| compound | system | functional | length of the Zn–Te bond to the leaving group [angstrom] | imaginary frequency magnitude [cm⁻¹] |
|---|---|---|---|---|
| first transition state in the aqueous oxidation of the Zn-Te bond of Zn(OH)(H2O)2-TeH (a cluster model of ZnTe) by Br2 | 3 further explicit waters, etchant at 1 mol/L, multistep oxidation; at this point: Te-Br forms | B3LYP-D4/C-PCM | 2.594 | 69 |